crystal, space group, case, method, remark, result
SnH3(SiH3)⁻(g) → SnH2(SiH3)(g) + H⁻(g), -, -, ωB97M-V//ωB97X-D3(BJ), not checked against measurements; the ion is at best metastable, dissociation energy at 0 K 2.32 eV
tetragonal ScZn12, I4/mmm, after r2SCAN structural relaxation, LAK, -, mean Fermi velocity 10.6 ×10⁵ m/s
polar orthorhombic (Pca21) HfO2 with Sr on 3.12% of the cation sites and compensating vacancies on 1.56% of the O sites, -, "(001) film at -3% biaxial strain, one quasi-random Hf31SrO63 cell, single domain, axis 1 the long one and 3 along the polarization as counted from fluorite", r2SCAN, not checked against measurements; functionals disagree widely, "piezoelectric constant d33,f of a clamped film (along its normal) -0.96 pm/V"
a-InGaZnO (In:Ga:Zn = 10:1:1), -, "O atom (bonded to 3 In and 1 Ga at 1.88 to 2.23 Å), quenched sample no. 4, free of defects", HSE06 on r2SCAN geometries, such values missed their lab check; a learned potential made the glass, quadrupole coupling C_Q of ¹⁷O -3.04 MHz
gaseous VCl⁻, -, "quartet, anion of: vanadium monochloride", ωB97X-D3(BJ), -, Hirshfeld charge on the V atom -0.54 e; Hirshfeld charge on the Cl atom -0.46 e; Hirshfeld spin population on the V atom 2.94; Hirshfeld spin population on the Cl atom 0.06
H interstitial defect in a low-density amorphous InGaZnO4 network (5.53 g cm⁻³), -, -, DD-PBE0, "a learned potential made the glass; not checked against measurements; some of its traps are shallow in r2SCAN, and may ionise in a larger cell", "standard deviation over samples of the transition level (+1/-1, between each charge's most stable site) 0.12 eV"
cubic GaAs, F-43m, "O on As's site at the intrinsic stacking fault on (111), charge q = +1, vs. the same site in the bulk on the polar fault's lower-energy side", PBEsol on rescaled r2SCAN geometries (VASP), not checked against measurements; uncertain by about 0.005 eV from the potential step across the fault, "site energy (0.4 Å from the fault's middle towards the anion face, in hexagonal stacking) -0.034 eV; site energy (2.9 Å from the fault's middle towards the cation face, in hexagonal stacking) -0.035 eV"
H interstitial in amorphous In-Zn-O (In:Zn = 1:5), -, "-1 charge state, H–Zn bond lengths 1.66 Å and 1.92 Å, shortest H···O distance 2.45 Å", r2SCAN, a learned potential made the glass; this method's wavenumbers just missed their lab check, highest harmonic wavenumber of H 1473 cm-1; Bader charge of H -0.46 e
α-cristobalite SiO2(101) surface with 4.9 single silanol groups per nm², -, "band of the Hf-O stretch of OH bonded to Hf (mixed with the bend of OH bonded to Hf; the 2nd highest in wavenumber of 3 such; one mode per cell) at the reacting site before the step Hf-O-H* + HfCl4 → Hf-O-HfCl3* + HCl (earlier: HfCl4 binds at O-H and loses Cl as HCl, then H2O replaces the grafted group's Cl with OH, releasing HCl (three times)), slab model with a cell area of 1.6 nm²", r2SCAN+rVV10, "not checked against measurements; less sure, as it couples to atoms that were held", "infrared intensity (per cell, field normal to the surface) 0.9 km/mol"
regular Si–Si bond near the Si(001)/SiO2 interface, -, "0.2 Å into the amorphous SiO2 from interface 2, total charge 0, reaction: Si-Si + HCl → Si-Cl + H-Si", HSE06, one path at one site in one model; an end point may not be fully relaxed; the path dips below its end; not checked against measurements, reaction energy (final less initial state) 1.81 eV
rutile SnO2, P42/mnm, "Sc on Sn's site, charge -1", r2SCAN, -, distance from Sc to O (the 6 nearest O) 2.10 Å; stretching force constant between Sc and O (the 6 nearest O) 4.1 eV/Å²
"Si-terminated LuSi(110) surface, CrB structure type, atomically flat and clean", -, "termination with the outermost layer 0.60 Å above the (Si) layer beneath it, primitive surface unit cell", r2SCAN, not checked against measurements, fraction of electrons reflected into another band 0.04